- MoPBr, V_P⁰ center in a sheet, 36-atom host supercell, chemical potentials taken from the elemental phases: DFT (PBE) defect formation energy 1.89 eV
- VW₂Si₆ [C2/m]: MACE-MPA-0 (machine-learned potential) lowest optical phonon at the zone centre (negative if imaginary) 136.7 cm⁻¹
- HfSiO₄ [F4̄3m]: DFT (PBEsol) theoretical widest gap near the Fermi level 4.892 eV, theoretical gap between filled and empty levels 4.892 eV; vs observed: HfSiO4 (amorphous): band gap = 6.0 eV
- VNbO₄ [I4₁md], (110)-oriented surface, slab thickness = 7.0 Å: WC net moment 0.33 μB/atom
- HfVN₂ [Pmmn], (001)-oriented surface, slab thickness = 5.1 Å: DFT (PBE) density of states within about 0.2 eV of the Fermi level 0.762 states/eV per atom
- CoCuSn₂ [P3̄m1], (112̄0)-oriented surface, slab thickness = 8.0 Å: DFT (PBEsol) density of states within about 0.2 eV of the Fermi level 0.780 states/eV per atom
- ScAlN₂ [P4/mmm], (110)-oriented surface, slab thickness = 10.7 Å: HSEsol ionization energy 4.34 eV
- WMoS3Se [P3m1], Bi substituting for W, 1 in 4: MACE-MPA-0+D3(BJ) (machine-learned potential) substitution energy 5.32 eV
- InCu3O2 [R-3m], Mn substituting for In, 1 in 4: DFT (PBE) (remark: doubtful) density of states within about 0.4 eV of the Fermi level 0.192 states/eV per atom, spin polarisation near the Fermi level -57.75 %
- Cd₃ZnSe₄ [P4̄3m], In_Zn center, 1 out of 4: DFT (PBE) theoretical widest gap near the Fermi level 0.574 eV, theoretical gap between filled and empty levels 0.000 eV
- W₂S₃Se [Pm], two-dimensional structure, 2 monolayers: HSE06@PBE theoretical smallest direct gap 2.180 eV
- Sc₃AlIn₂N₆ [P31m], Al_In⁰ center, 36-atom host supercell, chemical potentials taken from the elemental phases: DFT (PBEsol) defect formation energy -2.41 eV
- Zn₃Tl₃Al₂GaO₁₂ [Cm]: DFT (PBE) density 7.178 g/cm³, mean distance to the nearest neighbour 1.988 Å, lattice constant a 5.861 Å, lattice constant b 10.15 Å, lattice constant c 8.964 Å, β of the conventional cell 102.6 °
- PtNi₃Si₄ [Pm], V_Ni⁰ center (site 2 of 3), 32-atom host supercell, chemical potentials taken from the elemental phases: DFT (PBE) defect formation energy 1.78 eV
- HfZrN₂ [Pmmn], (100)-oriented surface, slab thickness = 9.4 Å: DFT (PBE) density of states within about 0.2 eV of the Fermi level 0.518 states/eV per atom
- theta-Al₂O₃, (100)-oriented surface, slab thickness = 5.8 Å: HSE06@PBE ionization energy 8.38 eV
- B₂NAs [C2/m]: PET-OMAD-S (machine-learned potential) (remark: doubtful: it relaxed to a cell whose proportions differ from the given one's by over 8%) volume 10.6 Å³/atom
- ε-FeSi [P213], (001) surface, 4.5 Å film: DFT (PBE) (remark: doubtful) mean distance to the nearest neighbour 2.248 Å, distance between the film's outermost nuclei 2.844 Å, shortest distance between two atoms 2.247 Å
- B20 CoSi [P213], (001) surface, 8.8 Å film: DFT (PBEsol) surface energy 2.26 J/m2
- Cr [Im-3m], (111) surface, 7.3 Å film: DFT (r2SCAN) surface energy 3.75 J/m2; vs observed: Cr (bcc, Im-3m): mean surface energy = 2.2 J/m²
- CoNi₂Al₃ [P3̄m1], (101̄0)-oriented surface, slab thickness = 17.5 Å: DFT (PBEsol) mean distance to the nearest neighbour 2.420 Å, distance between the film's outermost nuclei 16.22 Å, shortest distance between two atoms 2.305 Å
- Sn₃GeS₄Se₄, two-dimensional structure: DFT (PBE) (remark: doubtful: the cell and its end members may not have kept one structure) energy of mixing from SnSSe and GeSSe as such sheets 13.15 meV/atom
- Zn₆SeTe₅ [P3m1], V_Te⁰ center (site 1 of 5), 36 atoms/cell: DFT (PBEsol) mean outward shift of the defect site's first shell of neighbours -0.433 Å, largest shift of a host atom 0.833 Å
- Li₄I₃Cl [Pm3̄m]: DFT (PBEsol) (remark: doubtful: the cell and its end members may not have kept one structure) energy of mixing from LiCl and LiI in the Fm-3m structure 52.59 meV/atom